Task: estimate the DFT-r2SCAN result for Y5Ge2O12 in C2/m.
Answer: smallest principal value of ħω_p 0.65 eV, median-to-maximum ratio of the plasma frequencies along the three principal axes 0.53, fraction of incident solar radiation absorbed by a flat surface 89 %, T_vis (daylight, 200 nm thick film) 59 %, localised surface plasmon Q factor (−ε_1/ε_2) for 555 nm light 0.00 and reflectance at 555 nm 7 %

Q: What does r²SCAN+rVV10 give for ZrTe (zirconium telluride) in #187 (remark: only rough, in a semimetal)?
A: The median-to-maximum ratio of the plasma frequencies along the three principal axes is 0.79.

Task: estimate the r²SCAN+rVV10 result for CoC₆N₆H₃(101̄0) in #162 (spin polarization neglected).
Answer: valence band maximum below the vacuum level 8.30 eV

Task: estimate the DFT-r2SCAN result for olivine Lu₂ZnS₄.
Answer: net magnetization 0.00 μB/atom

Task: estimate the DFT-r2SCAN result for intermetallic MnCu₈(110) in #139.
Answer: electron work function 4.42 eV

Q: What does HSE06 with spin-orbit coupling where it matters, over all directions give for CdIn2S4 in Fd-3m?
A: The effective mass of electrons is 0.15 mₑ.
In the lab, it shows an electron mass of 0.17 m_e (Faraday effect).

Task: estimate the DFT-HSE06 result for Li₂CdGeTe₄ in #121.
Answer: a-axis lattice thermal conductivity at 300 K (BTE, HSE06) 4.30 W/m·K, κ_lat along the b axis at 300 K from the phonon Boltzmann equation in HSE06 4.30 W/m·K, lattice thermal cond. κ_latt ∥ c (T = 300 K, HSE06, Boltzmann eq.) 2.51 W/m·K, HSE06 BTE mean free path Λ_50 at 50% thermal conductivity accumulation at 300 K 71.6 nm, isotropic average of κ_l at 300 K in the absence of isotopic disorder (HSE06 Boltzmann transport calculation) 3.79 W/m·K and four-phonon scattering fraction for heat-carrying phonons at 300 K (BTE, HSE06) 19.1 %

Task: estimate the DFT-r2SCAN result for Ca3Ni2Zn2P4 in P-3m1 (remark: the magnetic order is undecided).
Answer: max. atomic moment 0.21 μB, saturation magnetization 0.03 T, absolute spin polarisation at the Fermi level 38 % and energy of the lowest non-ferromagnetic order relative to the ferromagnetic state 3 meV per magnetic atom

Task: estimate the r²SCAN+D4 result for Sb4S3 in Pnma.
Answer: bulk elastic modulus 10 GPa

Q: What does DFT-r2SCAN give for Hf5Al2C3 in R-3m?
A: The median-to-maximum ratio of the plasma frequencies along the three principal axes is 1, the fraction of incident solar radiation absorbed by a flat surface is 49 %, the T_vis (daylight, 10 nm thick film) is 33 %, the localised surface plasmon Q factor (−ε_1/ε_2) for 633 nm light is 0.00, the reflectance at 633 nm is 50 % and the variation of reflectance R with polarisation at 633 nm is 15 points.

Task: estimate the Boltzmann equation in the hybrid HSE06 result for CaZnOS in #186.
Answer: ratio of coherences' conductivity κ_C to total lattice thermal conductivity at 300 K (Boltzmann equation, HSE06) 1.85 %, ratio of maximum to minimum directional lattice thermal conductivity at 300 K from the Boltzmann transport equation with HSE06 1.34, HSE06 lattice thermal conductivity along the least conductive direction at 300 K 5.34 W/m·K, average phonon linewidth as a percentage of frequency at 300 K from a BTE calculation at the HSE06 level 1.74 % and average κ_L at 300 K (HSE06, BTE) 6.54 W/m·K

Task: estimate the first-order quasi-harmonic phonons in HSE06 (with r²SCAN's k-mesh correction) result for KAlTe₂ (potassium aluminum telluride) in #140.
Answer: fraction of the positive contribution to thermal expansion canceled by modes with negative Grüneisen parameters at 300 K (HSE06) 0.00 %